DFT results

r2SCAN+rVV10 gives orthorhombic Rb5AgO2(CO3) (space group Pmm2) a hole mass (along a) of 0.76 m_e, a hole mass (along c) of 28 m_e and a hole mass (along b) of 29 m_e.

DFT-r2SCAN predicts that orthorhombic silica (space group Imma) has a hole mass (along a) of 1.2 m_e, a hole mass (along b) of 6.8 m_e and a hole mass (along c) of 23 m_e.